First-principles data

[r²SCAN with HSE06's shift] amorphous Ge40As20P9Te31 (remark: a learned potential made the glass; this method failed a lab check: Tauc gap, between like materials): calculated optical gap E_opt from Tauc extrapolation = 0.491 eV
[r²SCAN with HSE06's shift] amorphous As36Ge26Te38 (remark: a learned potential made the glass): n at 1550 nm = 4.144
[r²SCAN+rVV10] non-crystalline Si0.74Y0.17Al0.09Ox (remark: a learned potential made the glass): ρ = 2.852 g/cc, modulus of elasticity in tension = 79.7 GPa, mean coordination of the cations = 4.38, mean nearest-neighbour bond distance = 1.806 Å, E_form = -3.12 eV per atom
[r²SCAN] non-crystalline Zr0.36Hf0.26Nb0.23Al0.15Ox (remark: a learned potential made the glass): static relative permittivity = 19.0